Calculated properties

melt-quenched amorphous InGaZnO₄ (quench rate 270 K/ps), O atom (bonded to 2 Ga and 1 Zn; 2.50 Å from the defect) at an O vacancy (charge 0; the missing O was bonded to 2 In, 1 Ga and 1 Zn; nearest metals Zn at 1.8 Å, In at 1.9 Å, In at 2.7 Å, Ga at 3.3 Å and Ga at 3.5 Å) / r2SCAN (remark: such values missed their lab check; a learned potential made the glass; includes a lasting rearrangement of the glass) / NQCC C_Q for ¹⁷O: 4.95 MHz / electric field gradient asymmetry parameter: 0.34